DFT results

| formula | method | remark | reaction energy for separately adsorbed reactants and products [eV] |
|---|---|---|---|
| CH₂CHCHCH* dissociation to CH₂CHCCH* + H* at the (10-15) surface of ruthenium | optB88-vdW//rev-vdW-DF2 | not checked against measurements | -0.49 |